[DFT (r2SCAN)] V3Ni13Cu2 [Cmmm], (001) surface: surface energy γ = 2.7 J/m^2
[DFT (r2SCAN)] Pm2Zr2O7 [Ama2], (011) surface: surface energy γ = 1.0 J/m^2
[DFT (r2SCAN)] NdP2 [P21/c], (111) slab: surface energy γ = 0.8 J/m^2
[r2SCAN+rVV10] TiTe2 (titanium(IV) telluride) [P-3c1], (0001) slab: surface energy γ = 0.1 J/m^2